DFT results

According to r2SCAN, kagome-staircase nickel orthovanadate has a density ρ of 4.93 g/cm3, a signed distance to the hull of all other phases (positive above) of -24 meV per atom and a cohesive energy per atom of 5.51 eV/atom. Experimentally, it has a density of 4.86 g/cm³ (powder, X-ray density, X-ray and neutron diffraction).
At the r2SCAN level, Zn7Be8NiS16 in P1 shows a density ρ of 3.38 g/cm3, a signed distance to the hull of all other phases (positive above) of 57 meV per atom and a cohesive energy per atom of 3.90 eV/atom.
At the r2SCAN level, Al$_{2}$GeSe in I$\bar{4}$2d, no. 122 shows a density ρ of 3.60 g/cm3, a signed distance to the hull of all other phases (positive above) of 13 meV per atom and a cohesive energy per atom of 3.83 eV/atom.
According to r2SCAN, Na$_{2}$Fe$_{2}$Ge$_{2}$N in C2/m, no. 12 has a density ρ of 4.56 g/cm3, a signed distance to the hull of all other phases (positive above) of 94 meV per atom, a cohesive energy per atom of 3.53 eV/atom and a N(E$_{F}$) of 0.19 per eV per atom.
According to r2SCAN, Sc$_{3}$SiSe$_{2}$ in C2/c, no. 15 has a density ρ of 4.33 g/cm3, a signed distance to the hull of all other phases (positive above) of -4 meV per atom, a cohesive energy per atom of 5.18 eV/atom and a N(E$_{F}$) of 0.31 per eV per atom.
According to r2SCAN+rVV10, LiCa$_{4}$Ag$_{3}$ in Pmm2, no. 25 has a density ρ of 3.75 g/cm3, a signed distance to the hull of all other phases (positive above) of 21 meV per atom, a cohesive energy per atom of 2.70 eV/atom and a N(E$_{F}$) of 0.60 per eV per atom.
According to r2SCAN, NbAsTe in Immm, no. 71 has a density ρ of 7.65 g/cm3, a signed distance to the hull of all other phases (positive above) of 82 meV per atom, a cohesive energy per atom of 4.36 eV/atom and a N(E$_{F}$) of 0.48 per eV per atom.
According to r2SCAN, Zr$_{5}$Sb$_{3}$N in P6$_{3}$/mcm, no. 193 has a density ρ of 7.82 g/cm3, a signed distance to the hull of all other phases (positive above) of 30 meV per atom, a cohesive energy per atom of 5.58 eV/atom and a N(E$_{F}$) of 0.64 per eV per atom.